DFT results

r2SCAN meta-GGA predicts that NiSnCl6 [R-3] (remark: doubtful) has a harmonic mean of the directional hole effective masses of 4.695 m0.